{"formula": "MnO6Sr2Te", "sg": "Fm-3m, cubic", "xc": "r2SCAN+U", "energy of formation [eV/atom]": -2.40}
{"formula": "Be2Si2Ti", "sg": "P-3m1, trigonal", "xc": "r2SCAN", "energy of formation [eV/atom]": -0.12}